Computed values

Formula	Symmetry	System	Theory	Remark	Result	expt.
Hf₃SbN	Cmcm, orthorhombic	-	DFT-r2SCAN	-	magnetic moment 0.00 μB/atom	-
As2Se2S	C2/m	interstitial Li	the study of a defect (r2SCAN+rVV10, against HSE06's band edges)	-	defect formation energy at mid-gap under the most favorable growth conditions 0.49 eV; interstitial E_f at EF = Eg/2 (elemental chemical potential) -1.77 eV	-
Fe₆AlSi	P4/mmm, tetragonal	-	DFT-r2SCAN	-	maximum atomic magnetic moment μ_max 2.71 μ_B; magnetic polarization J 1.79 T; absolute spin polarisation at the Fermi level 41 %; energy by which FM order is favored over the best competing order 113 meV per magnetic atom	Fe3Al0.5Si0.5 (alloy, Fm-3m): saturation moment per atom 1.18 μB (spontaneous magnetisation at 300 K, vibrating sample magnetometer)
SrRu₂B₂	I4/mmm, tetragonal	(001) face	DFT-r2SCAN	-	surface energy σ 1.03 J/m^2	-
orthorhombic perovskite strontium tin oxide	Pnma, orthorhombic	(101) face	DFT-PBEsol	-	surface energy σ 1.23 J/m^2	-
Mg2TeO5	C2/c	-	DFT-r2SCAN	-	self-trapping energy EST of a hole 0.807 eV; energy of the self-trapped hole level above the valence band maximum 2.09 eV	-
wurtzite zinc monoxide	-	spin-restricted	DFT-r2SCAN	-	density 5.72 g cm⁻³; cohesive energy Ec 3.79 eV per atom	ZnO (P63mc): cohesive energy 3.78 eV per atom (heats of formation); ZnO (zincite, P63mc): density 5.7 g/cm³
SrCu₂O₂	I4₁/amd, tetragonal	-	HSEsol	-	average volume per atom 14.2 A^3/atom	-
TiIn	P4/mmm, tetragonal	(100) face	DFT-r2SCAN	-	WF 3.58 eV	-
Mg(SH)I	P63mc	scheme: MBD-FI, parts: layers	HSE06 without dispersion (on r2SCAN+rVV10's structures)	-	exfoliation energy per unit area from dispersion-uncorrected HSE06 6.4 meV/Å^2	-
Y4GeSe3	I4/mmm	-	DFT-PBEsol	-	ΔEf -1.72 eV per atom	-
TiTaSbO₆	Cc, monoclinic	-	DFT-HSE06	-	calculated minimum direct band gap 3.74 eV; calculated Eg^SOC 3.69 eV; density 6.70 g cm⁻³; energy relative to competing phases 18 meV per atom	-
SmFe6Ga6	Immm	-	DFT-r2SCAN	4f moments left out	magnetic moment 1.02 μB/atom	-
Ag₂BeSnTe₄	I4̄2m, tetragonal	-	HSE06+D3	-	ΔEf -0.17 eV per atom	-
RhW₇S₁₆	Amm2, orthorhombic	-	rev-vdW-DF2	-	average volume per atom 18.1 A^3/atom	-
NaGdO2	I41/amd	-	DFT-r2SCAN	-	modulus of rigidity (G) 56 GPa; Young modulus 141 GPa	-
GdSi2	P6/mmm	(10-11) surface	DFT-r2SCAN	-	adsorption energy E_ads of H at the r2SCAN level 0.02 eV	-
SrAg2SiS4	I-42m	-	G0W0 from r2SCAN (with r2SCAN's spin-orbit coupling added)	-	calculated minimum direct band gap (G0W0+SOC) 2.76 eV; calculated energy difference between the lowest direct and fundamental quasiparticle gaps (G₀W₀ including spin–orbit coupling) 0.85 eV	-
MgMnGe	P4/nmm, tetragonal	(001) face	DFT-r2SCAN	-	surface energy σ 0.82 J/m^2	-
delta-gallium monoselenide	-	Ga-site Zn (ZnGa)	a hydrogen-like model (on r2SCAN+rVV10's band mass)	a hydrogen-like estimate	deepest defect level measured from the nearest band edge 0.06 eV; acceptor level above the VBM 0.06 eV	-
dinickel nitride	P4/mmm, tetragonal	(110) face	DFT-r2SCAN	-	r²SCAN adsorption energy E_ads of molecularly adsorbed H₂O -0.57 eV	-
Zr₂Co₂Ga	Immm, orthorhombic	-	DFT-r2SCAN	-	K0 142 GPa	-
A15 Ti₃Pt	-	(100) face	r2SCAN+rVV10	-	surface energy σ 2.50 J/m^2	-
rutile germanium oxide	-	-	DFT-HSE06	-	calculated minimum direct band gap 3.65 eV	band gap 4.6 eV (rutile)